* orthorhombic ordered In0.25Ga0.5Al0.25P (Amm2, orthorhombic), Sb replacing P (Sb_{P}) (site 6 of 6), substitution level 1/16: hybrid DFT (HSE06) calculated maximum bandgap in the neighbourhood of the Fermi energy 1.925 eV, calculated E_gap (HOMO-LUMO) 1.925 eV